DFT results

Formula & Case & Theory & r2SCAN BTE lattice thermal conductivity along c at 150 K [W/m·K] \\
\hline
chalcopyrite zinc silicon arsenide & temperature: 150 & r2SCAN & 49.67 \\
tetragonal chalcocite (copper(I) sulfide) & temperature: 150 & r2SCAN & 1.68 \\